Computed values

| compound | space group | system | theory | average nearest-neighbor distance [angstrom] | film thickness measured between the outermost atomic centers [angstrom] | shortest interatomic distance [angstrom] |
|---|---|---|---|---|---|---|
| Nb2W3 | C2/m, No. 12 | (110) surface, 8.5 Å thick layer | GGA-PBEsol | 2.636 | 7.232 | 2.542 |